Rb2SrCaAs2 [P-4m2, No. 115], S replacing As, 1 out of 8 by r2SCAN+D3(BJ) (remark: doubtful: it includes the strain energy of another functional's geometry) → substitution energy -0.63 eV
Mg2RhBiO6 [R3, No. 146], Co replacing Rh, 1 out of 4 by DFT-PBEsol → substitution energy -0.12 eV
Ta14AuS2 [R-3, No. 148], Cl replacing S, 1 out of 4 by DFT-r2SCAN → substitution energy 2.55 eV
CsAgTeS3 [P2_1/c, No. 14], Se replacing S (site 3 of 3), 1 out of 12 by DFT-r2SCAN → substitution energy 0.10 eV
zincite (zinc monoxide), Mo replacing Zn, 1 out of 18 by N12 (remark: doubtful: it includes the strain energy of another functional's geometry) → substitution energy 3.70 eV
kotulskite (palladium monotelluride), W replacing Pd, 1 out of 16 by DFT-PBEsol → substitution energy 2.24 eV
Ca4Zn3Sn [R-3m], Ga substituting for Zn (8-fold site), 1 in 12 by DFT-PBEsol → substitution energy -0.67 eV
PtIn6 [P4/mmm, No. 123], Co replacing Pt, 1 out of 4 by DFT-HSE06 → substitution energy 2.48 eV